## cubic CrMn2Si (Fm-3m)
r2SCAN meta-GGA results
a-axis lattice constant: 5.549 Å